Computed values

According to vdW-DF-C09, BaMg$_{5}$Ni$_{2}$ (space group Immm, orthorhombic) has a DOS near E$_{F}$ (about ±0.2 eV) of 0.623 states/eV per atom. At the optB86b-vdW level, NbCo$_{2}$Cu (space group I4/mmm, tetragonal) shows a DOS near E$_{F}$ (about ±0.2 eV) of 0.763 states/eV per atom and a ⟨v$_{F}$⟩ of 3.173 10⁵ m/s. According to HSE06, CoNi3Si4 (space group R3) (+2% biaxial strain in the (11-20) plane) has a DOS near E$_{F}$ (about ±0.2 eV) of 0.166 states/eV per atom. At the PBEsol level, Ge$_{4}$SiC (space group P3m1, trigonal) (P = 15 GPa) shows a DOS near E$_{F}$ (about ±0.2 eV) of 0.239 states/eV per atom. According to MN15-L, RuGe (space group P6$_{3}$/mmc, hexagonal) (starting model isostructural with NiAs) has a DOS near E$_{F}$ (about ±0.2 eV) of 0.485 states/eV per atom. According to PBEsol, TaSi2 (space group C2/m) (-2% uniaxial strain along [001]) has a DOS near E$_{F}$ (about ±0.2 eV) of 0.545 states/eV per atom, an energy relative to the unstrained structure of 5.267 meV/atom and an axial stress under uniaxial loading (tensile positive) of -5.103 GPa. At the r2SCAN-L level, W$_{3}$Si$_{2}$ (space group P4/mbm, tetragonal) ((001)-plane biaxial strain: -1%) (remark: doubtful) shows a DOS near E$_{F}$ (about ±0.2 eV) of 0.488 states/eV per atom. At the PBEsol level, CdIn$_{7}$ (space group Fm-3m, cubic) (remark: doubtful) shows a DOS near E$_{F}$ (about ±0.2 eV) of 0.362 states/eV per atom. At the r²SCAN level, GaBi (space group I4/m, tetragonal) (P = 3 GPa) (remark: doubtful) shows a DOS near E$_{F}$ (about ±0.2 eV) of 0.445 states/eV per atom. According to r²SCAN, In$_{4}$SbSe$_{3}$ (space group I4/mmm, tetragonal) (+1% equibiaxial strain in (001), other strain components zero) has a DOS near E$_{F}$ (about ±0.2 eV) of 0.362 states/eV per atom, an energy relative to the unstrained structure of 1.949 meV/atom and an average in-plane normal stress (+ tensile, − compressive) of 1.236 GPa. At the OFR2 level, SrCoNi$_{4}$ (space group P-6m2, hexagonal) shows a DOS near E$_{F}$ (about ±0.2 eV) of 1.281 states/eV per atom, an electron spin polarization in an energy window around E$_{F}$ of -75.60 % and a largest on-site spin moment of 1.791 μ_B. At the HSE06 level, Ru$_{3}$Pt (space group Imm2, orthorhombic) (strained +4.5% in shear between [100] and [010]) shows a DOS near E$_{F}$ (about ±0.2 eV) of 0.773 states/eV per atom, a ⟨v$_{F}$⟩ of 5.010 10⁵ m/s, an energy relative to the unstrained structure of 10.28 meV/atom and a stress in shear of 5.339 GPa. At the OFR2 level, Zr6N (space group P-31m) (+1% uniaxial strain along [11-20]) shows a DOS near E$_{F}$ (about ±0.2 eV) of 0.859 states/eV per atom. At the HSEsol level, ordered Hf$_{0.5}$Ti$_{0.5}$As$_{0.5}$P$_{0.5}$ (space group P6$_{3}$mc, hexagonal) shows a DOS near E$_{F}$ (about ±0.2 eV) of 0.201 states/eV per atom. According to HSE06, W$_{2}$RuPd$_{2}$Si$_{4}$ (space group P3m1, trigonal) (with the lattice vectors of W$_{2}$RuNi$_{2}$Si$_{4}$) has a DOS near E$_{F}$ (about ±0.2 eV) of 0.343 states/eV per atom. At the r²SCAN level, Si$_{2}$CSn (space group Pmm2, orthorhombic) (P = 3 GPa) (remark: doubtful: the average over energy may be far from the value at the Fermi level itself, and can even change the other way) shows a DOS near E$_{F}$ (about ±0.2 eV) of 0.375 states/eV per atom.